{"formula": "fluorinated (001) surface of monoclinic HfO₂ with a bridging F coverage of 7.6 nm⁻²", "case": "surface Hf atom (bonded to 4 O and 2 F, and to O of the adsorbate; 1.1 Å below the adsorbate-free surface's top heavy atom) beside adsorbed atomic O, surface coverage 0.95 nm⁻²", "xc": "r²SCAN on r²SCAN+rVV10 geometries", "remark": "one of several forms of this termination; the surface is metastable, as it has a lower form", "ground-state partial charge on Hf from Bader analysis [e]": 2.67, "Bader atomic charge q(Hf) in the core-hole final state, hole charge counted [e]": 2.84}